DFT results

| Crystal | System | Theory | Remark | Result |
|---|---|---|---|---|
| reaction Ru(cymene)(chd)* → Ru(cyclo[CH2CHCHCHCHCH])(cymene)* + H* on Ru(10-15) | chd: 1,3-cyclohexadiene, cymene: p-cymene | r2SCAN+rVV10//rev-vdW-DF2 | this method puts whole depositions too far uphill | ΔE of reaction with adsorbates at infinite separation -0.65 eV |
| amorphous In2O3 | reaction In-O + H2O → In-OH + H-O of one molecule with one In-O bond, at one 2.02 Å bond picked for a low transition state, with the attacked In bonded to 6 O, and the leaving O to 3 In at angles of 98° and 138° to the bond | PBE0-D3(BJ) on r2SCAN+rVV10 geometries | the same calculation in r2SCAN+rVV10 missed its lab check on reaction energies; a learned potential made the glass; other bonds change too; the search is unsure in glasses with a metal; the attacked bond doesn't fully break | energy change on reaction, starting from the free gas and the gas-free glass (negative when favoured) -0.75 eV |
| Rh(CH3)(PF3)2* dissociation into Rh(PF3)2* and CH3* on the Al/Rh-terminated RhAl(110) surface | - | optB88-vdW//rev-vdW-DF2 | this method puts whole depositions too far uphill | ΔE of reaction with adsorbates at infinite separation -0.54 eV |
| bare Cu(111) surface | reaction WCl5 → WCl4* + Cl*, 0.88 nm² cell | optB88-vdW//r2SCAN+rVV10 | not checked against measurements | ΔE, separated reactants → adsorbed products -2.16 eV |
| the reaction BF2* → BF* + F* on Ir(211) | - | r2SCAN+rVV10//rev-vdW-DF2 | not checked against measurements | ΔE of reaction with adsorbates at infinite separation -0.15 eV |
| the reaction MoO2(NH3)* → MoO(NH2)(OH)* on Mo/N-terminated β-Mo2N(001) | - | r2SCAN+rVV10//rev-vdW-DF2 | this method puts whole depositions too far uphill | ΔE of reaction with adsorbates at infinite separation 0.22 eV |
| TiN(100) (clean surface) | reaction [Cl]* + Ru(EtCp)2 → EtCp* + [Cl]Ru(EtCp) (Ru(EtCp)2 = bis(ethylcyclopentadienyl)ruthenium) at a full inhibitor layer of chlorotrimethylsilane (bound by SiMe3Cl → SiC3H9* + Cl*; 2.2 per nm²), 1.78 nm² cell | r2SCAN+rVV10 | not checked against measurements; the reference layer relaxed to a lower form | reaction energy to the fully separated products, referenced to the separated reactants 3.89 eV |
| OH-covered a-SiO2 with 4.1 OH nm⁻² | reaction O-H* + SiH2(NEt2)2 → O-SiH2(NEt2)* + HNEt2 (first ligand exchange), 1.45 nm² cell | HSE06-D3(BJ)//r2SCAN+rVV10 | not checked against measurements; one patch of a glass that a learned potential made; the by-product is still bonded | ΔE_rxn from the separated reactants to the adsorbed products, prior to desorption -1.22 eV; desorption energy E_des (gaseous product) -0.03 eV |